Calculated properties

Calculations on SrCaTiO4 in Cmcm with r2SCAN meta-GGA yield a ρ_calc of 3.73 g/cm³ and an E_coh per atom of 6.16 eV atom⁻¹.
With DFT (PBE), we obtain for magnesium carbonate (MgCO3) in Pmmn a ρ_calc of 2.77 g/cm³, an E_hull (compound itself excluded from the hull) of 99 meV/atom and an E_coh per atom of 5.68 eV atom⁻¹. Experiment gives MgCO3 (R-3c) a cohesive energy of 2707.7 kJ/mol, or 5.6127 eV per atom (298 K). Experiment gives MgCO3 (magnesite, R-3c) a density of 3 g/cm³ (288 to 293 K).
Calculations on L10 NiPd with DFT (PBE) yield a ρ_calc of 10.34 g/cm³, an E_hull (compound itself excluded from the hull) of 31 meV/atom, an E_coh per atom of 4.20 eV atom⁻¹ and a DOS at the Fermi level of 1.73 per eV per atom.
With DFT (PBE), we obtain for Pd3Sn7Sb2 in P3m1 a ρ_calc of 7.64 g/cm³, an E_hull (compound itself excluded from the hull) of 23 meV/atom, an E_coh per atom of 3.49 eV atom⁻¹ and a DOS at the Fermi level of 0.45 per eV per atom.
With r2SCAN meta-GGA, we obtain for Fe3Sn in Pm-3m a ρ_calc of 8.49 g/cm³, an E_coh per atom of 4.22 eV atom⁻¹ and a DOS at the Fermi level of 0.392 per eV per atom.
Calculations on TlDyTe4 in P4/nbm with r2SCAN meta-GGA yield a ρ_calc of 7.21 g/cm³ and an E_hull (compound itself excluded from the hull) of 14 meV/atom.
Calculations on RbCrI2F2 in P4/mmm with r2SCAN+rVV10 yield a ρ_calc of 4.66 g/cm³, an E_hull (compound itself excluded from the hull) of 144 meV/atom and an E_coh per atom of 3.51 eV atom⁻¹.
Calculations on inverse perovskite LiSrF3 with r2SCAN meta-GGA yield a ρ_calc of 4.53 g/cm³ and an E_coh per atom of 4.97 eV atom⁻¹.
Calculations on HoCdIO6 in P-31c with DFT (PBE) yield a ρ_calc of 6.77 g/cm³.
Calculations on tetragonal magnesium cobalt hydride with DFT (PBE) yield a ρ_calc of 2.87 g/cm³, an E_hull (compound itself excluded from the hull) of -71 meV/atom and an E_coh per atom of 2.68 eV atom⁻¹. As measured, it has a density of 2.882 g/cm³.
Calculations on CuI in C2/m with vdW-DF-cx yield a ρ_calc of 5.94 g/cm³ and an E_hull (compound itself excluded from the hull) of 80 meV/atom. Experiment gives CuI (F-43m) a density of 5.62 g/cm³ (288 to 298 K).
With DFT (PBE), we obtain for SiAs2O4F2 in P-1 a ρ_calc of 2.80 g/cm³, an E_hull (compound itself excluded from the hull) of 21 meV/atom and an E_coh per atom of 4.80 eV atom⁻¹.
Calculations on BAsH2 in P3m1 with r2SCAN meta-GGA yield a ρ_calc of 2.82 g/cm³ and an E_coh per atom of 3.50 eV atom⁻¹.
With r2SCAN+rVV10, we obtain for BiSn2S2Br3 in Cmc21 a ρ_calc of 5.45 g/cm³ and an E_coh per atom of 3.18 eV atom⁻¹.
Calculations on KLa2Cu2As3 in R3m with r2SCAN meta-GGA yield a ρ_calc of 5.57 g/cm³, an E_hull (compound itself excluded from the hull) of 28 meV/atom, an E_coh per atom of 4.19 eV atom⁻¹ and a DOS at the Fermi level of 0.073 per eV per atom.
With DFT (PBE), we obtain for Mg2In5Ga in P4/mmm a ρ_calc of 5.86 g/cm³, an E_hull (compound itself excluded from the hull) of 29 meV/atom, an E_coh per atom of 2.18 eV atom⁻¹ and a DOS at the Fermi level of 0.44 per eV per atom.
Calculations on KFe4Bi12 in Im-3 with r2SCAN meta-GGA yield a ρ_calc of 9.61 g/cm³, an E_hull (compound itself excluded from the hull) of 231 meV/atom, an E_coh per atom of 2.59 eV atom⁻¹ and a DOS at the Fermi level of 0.58 per eV per atom.
Calculations on LaBe2Si2 in I4/mmm with r2SCAN meta-GGA yield a ρ_calc of 4.40 g/cm³, an E_coh per atom of 4.54 eV atom⁻¹ and a DOS at the Fermi level of 0.40 per eV per atom.
Calculations on K2RuBr6 in I4/mmm with r2SCAN+rVV10 yield a ρ_calc of 4.12 g/cm³, an E_hull (compound itself excluded from the hull) of -47 meV/atom and an E_coh per atom of 3.06 eV atom⁻¹.
With r2SCAN meta-GGA, we obtain for strontium uranate (SrUO4) in R-3m a ρ_calc of 7.86 g/cm³ and an E_coh per atom of 6.55 eV atom⁻¹.
With r2SCAN meta-GGA, we obtain for SmGaGe in I41md a ρ_calc of 7.59 g/cm³, an E_hull (compound itself excluded from the hull) of 13 meV/atom and a DOS at the Fermi level of 0.22 per eV per atom.
With r2SCAN+rVV10, we obtain for Gd2OBr2 in P-3m1 a ρ_calc of 7.17 g/cm³, an E_hull (compound itself excluded from the hull) of 173 meV/atom, an E_coh per atom of 5.23 eV atom⁻¹ and a DOS at the Fermi level of 0.08 per eV per atom.
Calculations on LiZrAu2Sn2 in I-42d with r2SCAN meta-GGA yield a ρ_calc of 9.12 g/cm³, an E_coh per atom of 3.97 eV atom⁻¹ and a DOS at the Fermi level of 0.58 per eV per atom.
With r2SCAN+rVV10, we obtain for cobalt perchlorate (Co(ClO4)2) in R-3 a ρ_calc of 3.11 g/cm³, an E_hull (compound itself excluded from the hull) of 195 meV/atom and an E_coh per atom of 2.96 eV atom⁻¹. When Co(ClO4)2 (R-3m) is measured, the density is 2.95 g/cm³.
With r2SCAN+rVV10, we obtain for LiAg3HfSe4 in P-43m a ρ_calc of 5.93 g/cm³, an E_hull (compound itself excluded from the hull) of 93 meV/atom and an E_coh per atom of 3.92 eV atom⁻¹.
With r2SCAN meta-GGA, we obtain for KCrTe2 in P-3m1 a ρ_calc of 4.83 g/cm³, an E_hull (compound itself excluded from the hull) of -41 meV/atom and an E_coh per atom of 3.04 eV atom⁻¹.
Calculations on Cs2Li2HfTe4 in C222 with r2SCAN+rVV10 yield a ρ_calc of 4.82 g/cm³, an E_hull (compound itself excluded from the hull) of -14 meV/atom and an E_coh per atom of 3.61 eV atom⁻¹.
Calculations on KCuTiSe3 in Cmcm with DFT (PBE) yield a ρ_calc of 4.58 g/cm³, an E_hull (compound itself excluded from the hull) of -16 meV/atom, an E_coh per atom of 3.89 eV atom⁻¹ and a DOS at the Fermi level of 0.17 per eV per atom.
With r2SCAN meta-GGA, we obtain for ZnCr2TeSe3 in Imm2 a ρ_calc of 5.72 g/cm³, an E_hull (compound itself excluded from the hull) of 21 meV/atom and an E_coh per atom of 3.37 eV atom⁻¹.
Calculations on YbZr2O5 in Cmcm with r2SCAN meta-GGA yield a ρ_calc of 6.11 g/cm³, an E_hull (compound itself excluded from the hull) of 33 meV/atom and an E_coh per atom of 7.05 eV atom⁻¹.
Calculations on YBO2Se in Cmc21 with DFT (PBE) yield a ρ_calc of 3.53 g/cm³, an E_hull (compound itself excluded from the hull) of -18 meV/atom and an E_coh per atom of 6.35 eV atom⁻¹.
With r2SCAN meta-GGA, we obtain for ScCuZnP2 in P3m1 a ρ_calc of 4.82 g/cm³, an E_hull (compound itself excluded from the hull) of -22 meV/atom, an E_coh per atom of 4.06 eV atom⁻¹ and a DOS at the Fermi level of 0.01 per eV per atom.